Computed values

r²SCAN+SOC run on CsPo [No. 194] (remark: doubtful: it includes the strain energy of another functional's geometry) finished: total energy with respect to the Pbam structure = -5.450 meV per atom